Computed values

Crystal & Theory & Electron mobility calculated with full electron–phonon matrix elements [cm2/V·s] & Hole mobility calculated with full matrix elements [cm2/V·s] \\
\hline
arsenopyrite-type RuSbS & full matrix elements in PBEsol, on HSE06's bands & 19 & 170 \\